formula, symmetry, system, theory, result
β-Si3N4, -, "N-site O (site 1 of 2), substituted fraction x = 1/16", DFT (PBE), lattice constant a 7.673 Å; lattice constant c 2.948 Å; mean distance from the doped site to its 3 nearest neighbours 1.824 Å; change in volume per atom 1.106 %
Ti2HfCN2, P3m1, "neutral Ti vacancy (next to 3 C and 3 N), supercell of 24 atoms", vdW-DF2, density of states within about 0.4 eV of the Fermi level 0.260 states/eV per atom